Simulation summary

According to r2SCAN, an O atom (bonded to 2 In and 2 Zn; 3.26 Å from the defect) at an O vacancy holding one H (charge -1; as H on metal; the missing O was bonded to 3 In and 1 Zn; nearest metals Zn at 1.5 Å, Zn at 1.7 Å, Zn at 1.8 Å, Zn at 2.4 Å and Zn at 3.2 Å) in InGaZnO<sub>4</sub> with an amorphous structure (remark: not checked against measurements; a learned potential made the glass; metals trap two of the electrons, and in HSE06 such forms are almost never as stable as charge +1; includes a lasting rearrangement of the glass; without the cell's charged background, about 0.2 eV higher per unit of positive charge; with the core hole its sign may differ) has an initial-state oxygen 1s core-electron binding energy minus its mean value in the film without defects of -0.32 eV and an initial-state ΔBE(O 1s) vs. the same atom without the defect of -0.23 eV.